Calculated properties

DFT-r2SCAN run on tetragonal BaRh₂Sn₂ (space group #139) finished: ρ × λ (worst axis) = 27.8 ×10⁻¹⁶ Ω m²
DFT-r2SCAN run on hexagonal Ta₅Si₃N (space group #193) finished: ρ × λ (worst axis) = 24.6 ×10⁻¹⁶ Ω m²
DFT-r2SCAN run on orthorhombic TbFe₆Sn₆ (space group #63) finished: ρ × λ (worst axis) = 41.7 ×10⁻¹⁶ Ω m²
DFT-r2SCAN run on tetragonal TiW (space group #139) finished: ρ × λ (worst axis) = 12.2 ×10⁻¹⁶ Ω m²
r2SCAN+rVV10 run on monoclinic Rb₂CuAmCl₆ (space group #12) finished: ρ × λ (worst axis) = 468 ×10⁻¹⁶ Ω m²
DFT-r2SCAN run on rhombohedral Mg₄Rh₂Cu (space group #166) finished: ρ × λ (worst axis) = 17.6 ×10⁻¹⁶ Ω m²
r2SCAN+rVV10 run on orthorhombic Sr₃LaTe₄ (space group #65) finished: ρ × λ (worst axis) = 43.2 ×10⁻¹⁶ Ω m²
DFT-r2SCAN run on orthorhombic CrRh₂Pt₃ (space group #70) finished: ρ × λ (worst axis) = 12.9 ×10⁻¹⁶ Ω m²
DFT-r2SCAN run on HgPdIr2O6 (space group Cmmm) finished: ρ × λ (worst axis) = 33.1 ×10⁻¹⁶ Ω m²
DFT-r2SCAN run on rhombohedral YPd₄CuIn₂ (space group #166) finished: ρ × λ (worst axis) = 19.8 ×10⁻¹⁶ Ω m²
DFT-r2SCAN run on monoclinic CaNiCu (space group #8) finished: ρ × λ (worst axis) = 29.6 ×10⁻¹⁶ Ω m²
DFT-r2SCAN run on MgAl2 (space group P63/mmc) finished: ρ × λ (worst axis) = 13.8 ×10⁻¹⁶ Ω m²
r2SCAN+rVV10 run on orthorhombic Ba₂BiZnS₅ (space group #36) finished: ρ × λ (worst axis) = 68.5 ×10⁻¹⁶ Ω m²
DFT-r2SCAN run on BaYSi2 (space group Cmcm) finished: ρ × λ (worst axis) = 132 ×10⁻¹⁶ Ω m²
DFT-r2SCAN run on orthorhombic LaAg₂Ga (space group #38) finished: ρ × λ (worst axis) = 27.4 ×10⁻¹⁶ Ω m²
DFT-r2SCAN run on tetragonal Pt₂ZnAl (space group #123) finished: ρ × λ (worst axis) = 16.0 ×10⁻¹⁶ Ω m²